First-principles data

According to r2SCAN, the (010) monoclinic InAl₂P₂As surface in Cm, No. 8 (thickness t = 4.0 Å) has a surface energy of 0.7 J/m2.
According to PBEsol, tetragonal Ga₄As₃Sb in I-42m, No. 121 has a calculated gap between filled and empty levels of 0.167 eV.
At the LDA level, a neutral Te-on-Se antisite (site 2 of 2) in Pt3TeSSe4 in P3 (27-atom cell) shows a density of states within about 0.4 eV of the Fermi level of 0.281 states/eV per atom.
At the HSE06 level, the neutral point defect V_Ga (site 2 of 3) in monoclinic InGa₃Al₂Sb₆ in C2, No. 5 (36-atom cell, chemical potentials of the pure elements) (remark: doubtful: it includes the strain energy of another functional's geometry) shows a formation energy of 3.1 eV.
At the AM05 level, the (11-20) trigonal CoPdNi₄ surface in P3m1, No. 156 (thickness t = 6.3 Å) shows a calculated band gap of 0.0 eV.
At the r2SCAN level, the (11-20) surface of Ti2TaCu6 in P6/mmm (10.9 Å film) shows a calculated band gap of 0.0 eV.
According to HSE06, CSi2Ge in Pmn21 (remark: doubtful: it includes the strain energy of another functional's geometry) has a formation energy of 0.3 eV/atom.
At the PET-OMAD-S (machine-learned potential) level, rhombohedral Rh₄Cu in R-3m, No. 166 shows a bulk modulus of 257 GPa.
At the HISS level, Mn2HfSnO6 in R3 shows a calculated widest gap near the Fermi level of 4.588 eV, a calculated gap between filled and empty levels of 4.588 eV and a largest spin moment on one atom of 4.388 μB.
At the r2SCAN level, the point defect Pb_In in tetragonal InSn₃ in I4/mmm, No. 139 (1/8 substitution) (remark: doubtful) shows a density of states within about 0.4 eV of the Fermi level of 0.458 states/eV per atom.
According to HSE06, a sheet of triclinic In₂SiS₂Se in P-1, No. 2 (1 monolayer) has an electron affinity of 2.7 eV.
At the PBEsol level, the (111) cubic Y₆Al₂O surface in Fm-3m, No. 225 (thickness t = 5.5 Å) shows a surface energy of 1.2 J/m2.